SrPdIn2 in Cmcm; DFT (r2SCAN); temperature coefficient of resistance (TCR) at 300 K 0.34 % per K; resistivity ρ at T = 77 K 4.5 uOhm cm; 8 nm wire resistivity at 300 K along the best of three axes 32 uOhm cm; current-weighted electron mean free path at 300 K 9.2 nm; Drude lifetime τ_D at T = 300 K 12 fs; electronic thermal conductivity LσT at 300 K (Wiedemann–Franz) 34 W/m·K
LaHf2Ir2 in I4/mmm, tetragonal; DFT (r2SCAN); temperature coefficient of resistance (TCR) at 300 K 0.34 % per K; resistivity ρ at T = 77 K 8.7 uOhm cm; 8 nm wire resistivity at 300 K along the best of three axes 51 uOhm cm; current-weighted electron mean free path at 300 K 3.9 nm; Drude lifetime τ_D at T = 300 K 8.6 fs; electronic thermal conductivity LσT at 300 K (Wiedemann–Franz) 18 W/m·K